Computed values

partially Br-substituted Si(100)-(2×1):H (one H per dimer atom, 5.1 H nm⁻² exchanged for Br), 1.18 nm² cell | r2SCAN+rVV10 (remark: this method missed its lab check on level shifts) | energy of the slab's highest occupied electronic state, with the vacuum level at zero -5.91 eV | vacuum-aligned CBM energy of the slab -4.57 eV
InGaZnO$_4$ in the amorphous state, O atom (bonded to 2 In and 1 Zn; 2.68 Å from the defect) at interstitial H (charge -1; as H on metal; nearest metals Zn at 1.6 Å, Zn at 1.7 Å, In at 3.2 Å, In at 3.2 Å and Ga at 3.3 Å) | LAK on r2SCAN geometries (remark: such values missed their lab check; a learned potential made the glass; usually not the lowest form at this charge) | ¹⁷O C_Q 4.66 MHz
a-MoO$_3$ vs. a-SiO$_2$ substrate pair (the former modeling Mo native oxide with 4.1 OH/nm², the latter with 4.1 OH/nm²), initial uptake of methoxo(methyl)bis(methylcyclopentadienyl)hafnium with no inhibitor, precursor at 10 Pa | transition-state theory on rev-vdW-DF2//r2SCAN+rVV10 (no better than guessing on published processes) (remark: this method missed its lab check on sticking probabilities; first steps on ideal surfaces, not a film's selectivity; one patch of a glass that a learned potential made; the reference surface relaxed to a lower form; the slab has a lower form; this approach missed its lab check on selectivity; uptake on oxidised Mo is rough) | lg of the uptake rate on surface-oxidised Mo relative to that on SiO$_2$, at 150 °C 0.0 | lg of the uptake rate on surface-oxidised Mo relative to that on SiO$_2$, at 250 °C -0.1 | lg of the uptake rate on surface-oxidised Mo relative to that on SiO$_2$, at 350 °C -0.2
breakdown of surface-bound Al(N(CH$_3$)$_2$)I2 into AlI$_2$ and N(CH$_3$)$_2$ adsorbates on the aluminum-terminated (110) face of γ-phase TiAl | r2SCAN+rVV10//rev-vdW-DF2 (remark: this method puts whole depositions too far uphill; the slab's lower magnetic state isn't used) | ΔE of reaction with adsorbates at infinite separation 0.29 eV
an isolated pair of neutral Co and Ta atoms, lowest electronic state found, relative to the separate atoms | scalar-relativistic CCSD(T) (remark: not checked against measurements; lacks spin-orbit coupling, which matters here) | interatomic potential energy U(r) at r = 1 Å 124.2 eV | interatomic potential energy U(r) at r = 1.1 Å 72.05 eV | interatomic potential energy U(r) at r = 1.2 Å 41.21 eV | interatomic potential energy U(r) at r = 1.3 Å 22.51 eV | interatomic potential energy U(r) at r = 1.4 Å 11.53 eV | interatomic potential energy U(r) at r = 1.5 Å 5.325 eV
reaction SiH3N(CH3)2* → SiH2N(CH3)2* + H* on Co/Si-terminated CoSi(100) precovered with 1.3 iPr-amd per nm², 1.56 nm² cell, iPr-amd: N,N'-diisopropylacetamidinate | harmonic transition-state theory on optB88-vdW//rev-vdW-DF2 (remark: the same calculation in rev-vdW-DF2 missed its lab check on clean surfaces' barriers; may be too fast, as any rise to the separated fragments isn't counted) | common logarithm of the reaction probability per surface collision from the gas phase at 300 °C, layer blocking not included 0.0
one Sn atom on free-standing graphene with a Stone-Wales defect | HSE06+rVV10 on r2SCAN+rVV10 geometries (remark: not checked against measurements) | trans-sheet penetration energy barrier measured from the as-landed position 6.53 eV
nickel disilicide (NiSi$_2$), open ledge with line direction [11$\bar{2}$] on the (111)-oriented surface, fluorite structure, unreconstructed, terrace ending in a whole Si-Ni-Si layer, one layer high, from the vicinal (021) surface with terraces 3.8 Å wide, second lowest-energy edge termination in PBEsol at midway chemical potentials, whose least coordinated atom is Ni with 4 neighbours, with 1 fewer Si atom per period than the crystal and its terraces would have | RPBE on rescaled PBEsol geometries (remark: rough, as it depends on the slab's thickness; such dipoles came out smaller than the few measured ones) | step dipole per period along the edge (positive values lower the work function) 0.149 D
Ni$_2$CaGe$_2$ in I4/mmm, no. 139, (111) top surface, current along [1-10], single crystal with fully diffuse surfaces | r2SCAN + a Boltzmann size-effect model (remark: not checked against measurements; its bulk resistivity comes from a calculation that missed its lab check) | thin-film resistivity at 295 K and 5 nm thickness 27.8 uOhm cm | thin-film resistivity at 295 K and 10 nm thickness 23.5 uOhm cm | thin-film resistivity at 295 K and 20 nm thickness 21.3 uOhm cm
alpha-Al2O3 in R-3c, Bi on Al's site, in its lowest form at each charge | DD-r2SCAN (remark: not checked against measurements) | relaxation volume for q = +1, E$_F$ at the VBM 14.2 Å3 | relaxation volume for q = +1, E$_F$ at the CBM 22.2 Å3
Cl on O's site in amorphous In-Ga-Zn oxide (In:Ga:Zn = 5:1:6), at an O site originally bonded to Ga at 1.82 Å, In at 2.13 Å, In at 2.19 Å | DD-PBE0 (remark: a learned potential made the glass; not checked against measurements; one site in one model) | ΔE for filling V_O with ½Cl$_2$ (q = 0 → +1, E$_F$ = E$_{CBM}$, negative if favorable) -1.80 eV | ΔE for filling V_O with ½Cl$_2$ (q = +2 → +1, E$_F$ = E$_{CBM}$, negative if favorable) -1.46 eV
CH$_3$O adsorbed on Rh(211), 1.07 nm² cell | r2SCAN+rVV10//rev-vdW-DF2 (remark: the surface itself rearranges; at best metastable in rev-vdW-DF2; the slab's lower magnetic state isn't used) | mean formation energy per adsorbate at 13.1 per nm², referenced to CH$_4$(g), H$_2$O(g) and H$_2$(g) 1.61 eV
scandium trialuminide (Al$_3$Sc) in Pm$\bar{3}$m, no. 221, suspended (111)-oriented film, 0.71 nm in thickness,, 3 atomic layers, with 3.5 N atoms/nm² adsorbed in an ordered layer on the top face, 300 K, current along [1-21] | PBEsol on rescaled r2SCAN geometries (remark: not checked against measurements) | ballistic conductance per unit width G/W 4.45 G₀/nm | ballistic conductance per unit area 0.489 ×10¹⁵ S/m² | per-area ballistic conductance ratio (G/A)/(G/A)_bulk 0.862 | ratio of electrical conductivity to that of the bulk for a common constant relaxation time 0.349 | fraction of the adsorbate-free film's ballistic conductance along the same lattice direction 1.47
clean (110)-oriented NiAl surface, surface Al atom (bonded to 6 Ni and 3 Al, and to F of the adsorbate; 0.2 Å above the adsorbate-free surface's top heavy atom) beside reacted ClF3 (split into Cl (on Al and Ni) and 3 × F (on Al)), coverage 1.08 per nm² | r2SCAN ΔSCF on r2SCAN+rVV10 geometries (remark: its lab check passed, but had no case like this; other products may be lower) | Al 2p3/2 binding energy shift relative to the substrate peak 0.20 eV | initial-state contribution to the Al 2p3/2 core-level shift relative to the substrate peak 0.06 eV | ΔBE_final(Al 2p3/2) vs. substrate peak 0.14 eV
beta-gallium oxide, Ti at the Ga position, charge +1, on the Ga site with 6 O at 1.94 to 2.08 Å, atom: Ga with 4 O at 1.82 to 1.87 Å, 3.3 Å from the defect | HSE06 ΔSCF on r2SCAN geometries (remark: such values missed their lab check, which had only other elements) | Ga 2p core-level shift relative to the same site in the perfect crystal 0.50 eV | Ga 2p binding energy minus its site-averaged value in the defect-free lattice 0.54 eV
clean TiN (100) facet, MoF6 adsorbed on a full inhibitor layer of ethanol (bound by EtOH → C2H5O* + ½ H2; 6.7 per nm²), 1.78 nm² cell | optB88-vdW//r2SCAN+rVV10 (remark: not checked against measurements; it binds more strongly between the inhibitors; its electronic state is in doubt; the adsorbed precursor is ionized, so this holds only at about one per cell) | adsorption energy for molecular (undissociated) adsorption, negative if favourable -1.52 eV
single Mo adatom on Bi-substituted W(110) (Bi in 1/4 of the top layer) | RPBE (remark: not checked against measurements; the adatom is metastable, as it's lower once it enters or rearranges the surface; it may sink or react before it hops; the added element's arrangement is assumed) | exchange diffusion barrier with a surface atom 0.677 eV
an isolated pair of neutral H and Ca atoms, lowest electronic state found, relative to the separate atoms | scalar-relativistic PBE0 (remark: not checked against measurements) | interatomic potential energy U(r) at r = 0.05 Å 4120.5 eV | interatomic potential energy U(r) at r = 0.07 Å 2638.4 eV | interatomic potential energy U(r) at r = 0.1 Å 1579.9 eV | interatomic potential energy U(r) at r = 0.125 Å 1120.4 eV | interatomic potential energy U(r) at r = 0.15 Å 836.9 eV | interatomic potential energy U(r) at r = 0.2 Å 519.6 eV
rock-salt TiC in Fm-3m, B migration by the interstitial mechanism, path: the lowest for long-range travel | PBEsol (remark: not checked against measurements) | activation energy for migration under hydrostatic strain, volume change -1.5% 1.657 eV | activation energy for migration under hydrostatic strain, volume change +1.5% 1.499 eV | lowest migration barrier over all orientations under -2% biaxial strain in the (001) plane 1.588 eV | lowest migration barrier over all orientations under +2% biaxial strain in the (001) plane 1.244 eV | migration energy at -1% strain under uniaxial stress along [100], most favorable orientation 1.521 eV | migration energy at +1% strain under uniaxial stress along [100], most favorable orientation 1.496 eV
H-covered Ge(001)-2×1, with its top layer of Si, band of the bend of SiH bonded to two Ge (mixed with the bend of H bonded to two Si; the lower in wavenumber of 2 such; one mode per cell) at the reacting site after the step H* + H* → H2(g) (with both atoms from the first of two neighbouring top atoms that aren't dimerised (SiH-H and SiH-H); each site atom also has an outer H), 2.6 nm² cell | r2SCAN+rVV10 (remark: not checked against measurements; this method's intensities are noisy on Si and Ge, and weak ones by twofold or more; the product may have lower forms) | absolute IR intensity A per cell (E-field perpendicular to the surface) 0.6 km/mol
amorphous In-Ga-Zn oxide (In:Ga:Zn = 2:2:1), O atom (bonded to 2 In, 1 Ga and 1 Zn; 3.67 Å from the defect) at interstitial H (charge +1; as a hydroxyl; nearest metals Ga at 2.5 Å, In at 2.7 Å, Ga at 2.8 Å, Zn at 2.8 Å and In at 2.9 Å) | r2SCAN (remark: not checked against measurements; a learned potential made the glass; without the cell's charged background, about 0.2 eV higher per unit of positive charge; with the core hole its sign may differ) | O 1s binding energy shift in the initial-state approximation, relative to the O mean in the pristine film 0.28 eV | initial-state contribution to the O 1s binding energy shift, referenced to the same atom with no defect present 0.22 eV
interstitial H near the interface of Al2O3 on As-terminated In0.5Ga0.5As(001), 1.6 Å into the In0.5Ga0.5As from interface 2, the lower As-terminated (001) face of In0.5Ga0.5As against Al2O3, bonded to 1 As at charge +1, bonded to 1 As at charge -1 | HSE06 (remark: one site in one model; one charge is only metastable; its depth differs with its charge; this method missed its lab check) | energy of the +1/-1 transition level relative to the valence-band edge of In$_{0.5}$Ga$_{0.5}$As 0.56 eV | depth of the (+1/-1) level below the In$_{0.5}$Ga$_{0.5}$As conduction band minimum -0.04 eV | defect level (+1/-1) above E$_V$ of a-Al$_2$O$_3$ 4.14 eV | (+1/-1) charge transition level below the CBM of amorphous Al$_2$O$_3$ 1.29 eV
Si$_2$H$_6$_ad → SiH$_3$SiH$_2$_ad + H_ad on IrSi (011) (Si-terminated, axes b < a < c) | rev-vdW-DF2 (remark: not checked against measurements; an adsorbate has partly split) | ΔE of reaction with adsorbates at infinite separation -2.05 eV
gas-phase reaction AlH3(NEtMe2) → AlH2(NEtMe2) + H | a collision-limit estimate on CCSD(T)//PBE0-D3(BJ) (remark: not checked against measurements) | upper bound on log10(k∞/s⁻¹) at 200 °C -24.0 | upper bound on log10(k∞/s⁻¹) at 300 °C -16.9 | upper bound on log10(k∞/s⁻¹) at 400 °C -11.9
amorphous In-Ga-Zn oxide (In:Ga:Zn = 1:1:4), O atom (bonded to 1 Ga and 3 Zn; 3.04 Å from the defect) at an O vacancy (charge 0; the missing O was bonded to 1 Ga and 3 Zn; nearest metals Zn at 1.5 Å, Ga at 1.6 Å, Zn at 2.2 Å, Zn at 2.6 Å and Zn at 2.8 Å) | r2SCAN (remark: such values missed their lab check; a learned potential made the glass; includes a lasting rearrangement of the glass) | ¹⁷O C_Q -2.51 MHz | EFG asymmetry parameter η 0.43
near-interface Si dangling bond with three O neighbours in SiO$_2$/Si(111) (model 2), 1.2 Å into the amorphous SiO2 from interface 1 | TASK (remark: one site in one model; shallow levels aren't counted) | stable charge state throughout the Si band gap 0.00 e
AlOF (amorphous), reaction Al* + 3 F* + 3 C2H6(g) → Al vacancy + Al(C2H5)3(g) + 3 HF(g) at a top Al atom (originally bonded to 4 F and 2 O), in a rebuilt form of the surface, 1.39 nm² cell | ωB97M-V//r2SCAN+rVV10 (remark: r2SCAN+rVV10 missed its lab check on which materials etch; one site of one small amorphous model) | overall reaction energy, normalized per atom removed 11.48 eV
the reaction CH2ICHO* + O* → CH2ICO* + OH* on Ru(0001) | harmonic transition-state theory on optB88-vdW//rev-vdW-DF2 (remark: the same calculation in rev-vdW-DF2 missed its lab check on barriers; only an estimate, as no saddle converged; a reactant or product has no intact minimum) | log10(k$_f$/s⁻¹) at 200 °C, per site at unit coverages 4.2 | log10(k$_f$/s⁻¹) at 300 °C, per site at unit coverages 5.9 | log10(k$_f$/s⁻¹) at 400 °C, per site at unit coverages 7.2
Nb2N in P-31m, Cu on N's site, the lowest of the inequivalent sites, rich limits set by the pure elements or spontaneous vacancies, ignoring other compounds | RPBE on r2SCAN geometries (remark: not checked against measurements) | solution energy of Cu under Nb-rich conditions, relative to bulk Cu 3.04 eV | solution energy of Cu under N-rich conditions, relative to bulk Cu 5.47 eV
rutile TiO$_2$–SnO$_2$ with (100) superlattice ordering, 1 and 3 cation planes in turn, stress-free | r2SCAN+rVV10 (remark: not checked against measurements) | ΔE relative to 0.25 TiO$_2$ (rutile) + 0.75 SnO$_2$ (rutile) 42.6 meV per formula unit
one Pd atom on a substrate-free 1H-TaS$_2$ single layer with an isolated S vacancy in the upper atomic plane of S | rev-vdW-DF2 (remark: the same calculation in r2SCAN+rVV10 missed its lab check) | E$_b$ at the lowest-energy site, relative to the free atom (positive = bound) 3.88 eV | energy at the top of the pass-through barrier, relative to the atom far from the sheet -1.37 eV | ΔE at the most stable site vs. bulk Pd 0.15 eV | energy of the penetration transition state referenced to bulk Pd 2.65 eV | relative energy of the deepest site (zero: adatom on pristine sheet) -0.74 eV | energy change from an adatom on the pristine sheet to the transition state for crossing the sheet 1.76 eV
monoclinic hafnium oxide, C at the O position neighboring N at the O position, charge +1, on the O site with 3 Hf at 2.04 to 2.14 Å | r2SCAN (remark: such values missed their lab check) | initial-state O 1s BE shift vs. pristine bulk (one atom at 2.6 Å from the defect center, lower-valued of 2 distinct environments there) 0.20 eV | initial-state O 1s core-level shift (CLS, binding-energy scale) from pristine bulk for one atom in the shell 2.6 Å from the defect center, higher in value of the shell's 2 site classes 0.37 eV | initial-state chemical shift of the oxygen 1s binding energy for one atom 2.8 Å from the centre of the defect, referenced to the perfect lattice 0.36 eV | initial-state O 1s BE shift vs. pristine bulk (one atom at 2.9 Å from the defect center, lower-valued of 2 distinct environments there) 0.12 eV | initial-state O 1s core-level shift (CLS, binding-energy scale) from pristine bulk for one atom in the shell 2.9 Å from the defect center, higher in value of the shell's 2 site classes 0.51 eV | initial-state chemical shift of the oxygen 1s binding energy for one atom 3.2 Å from the centre of the defect, referenced to the perfect lattice 0.17 eV